{"compound": "RbAlTe2", "space_group": "I-4m2", "method": "r2SCAN+rVV10", "density ρ [g/cm^3]": 4.47, "cohesive energy per atom [eV/atom]": 3.29}
{"compound": "NaNbMoO6", "space_group": "P1", "method": "DFT-r2SCAN", "density ρ [g/cm^3]": 4.41, "cohesive energy per atom [eV/atom]": 5.78}